monoclinic Ba2Hf3O8 (barium hafnium oxide) (C2/m, monoclinic), interstitial silver (Ag_i) by r²SCAN → Eb of one added Ag atom -3.61 eV, change in cell volume induced by one extra silver atom 12.5 Å³, change in total cell magnetisation on addition of one silver atom 1 μ_B
D022 TiAl3 (I4/mmm), interstitial Ag by r²SCAN (remark: with the framework broken) → Eb of one added Ag atom -2.42 eV
BaZn2Si2O7 (Cmcm), interstitial Ag by r²SCAN → Eb of one added Ag atom -3.50 eV, change in cell volume induced by one extra silver atom 11.1 Å³, change in total cell magnetisation on addition of one silver atom 0.00 μ_B